Calculated properties

- SnPtBaSi$_2$ (I4mm): r2SCAN shear modulus 45.5 GPa, Young's modulus 116 GPa, Poisson ratio 0.27, density 7.57 g/cm³, hydrostatic bulk modulus 84.7 GPa, universal anisotropy index 0.05
- InCa$_4$O$_5$ (I4/m): r2SCAN states at the Fermi level per eV per atom of its element (Ca 3d) 0.013, states at the Fermi level per eV per atom of its element (In 5s) 0.37, states at the Fermi level per eV per atom of its element (In 5p) 0.043, states at the Fermi level per eV per atom of its element (O 2p) 0.059